With r2SCAN with HSE06 band edges, we obtain for Ca on Sm's site in Sm(IO3)3 in P21/c (in equilibrium with the phases into which the crystal would decompose) a formation energy with the Fermi level at midgap of 0.39 eV.

Calculations on substitutional Sn on the Sb site (Sn$_{\mathrm{Sb}}$) in RbSb$_{2}$ in C2/m, No. 12 (4i site at (0.1, 0, 0.61), under the growth conditions most favorable for the defect) with r2SCAN+rVV10 with HSE06 band edges yield a formation energy with the Fermi level at midgap of 0.12 eV.

With r2SCAN with HSE06 band edges, we obtain for substitutional Er on the Sr site (Er$_{\mathrm{Sr}}$) in Sr$_{2}$MgH$_{6}$ in P$\bar{3}$m1, No. 164 (assuming phase equilibrium with the bulk decomposition products) (remark: further charges may be stable) a formation energy with the Fermi level at midgap of 0.38 eV.

Calculations on a vacancy on the Si sublattice (V$_{\mathrm{Si}}$) in InSiO$_{3}$ in P$\bar{3}$1m, No. 162 (growth conditions most conducive to defect formation) with r2SCAN with HSE06 band edges (remark: further charges may be stable) yield a formation energy with the Fermi level at midgap of 10.35 eV.